compound; symmetry; theory; calculated band gap [eV]
CaMgPtGa2 intermetallic; No. 44; r2SCAN; 0.0
palladium chromium oxide Pd3CrO6; No. 65; HSE06; 0.5
BiHgTeI; P3m1; HSE06; 1.6
BiCo3O8; P21; HSE06; 2.1